hexagonal lanthanum oxide, Si_La-N_O complex, charge -1, spin 1/2, on the O site with 4 La at a mean 2.39 Å, about C1 symmetry, nucleus: La with 7 O at 2.32 to 2.79 Å, 3.86 Å from the atom with the most spin
functional: r²SCAN on HSE06 geometries
remark: this charge is never the stable one; the cell is far too small for this state; the isotropic part lacks core polarization
¹³⁹La isotropic hyperfine coupling constant: 20.6 MHz
anisotropic ¹³⁹La hyperfine coupling constant b (A∥ = a + 2b): -0.38 MHz

exchange reaction ZrF4(g) + TiCl4(g) → ZrClF3(g) + TiCl3F(g)
functional: CCSD(T)//ωB97X-D3(BJ)
remark: not checked against measurements
heat of reaction ΔH at 298 K: 5.8 kJ mol⁻¹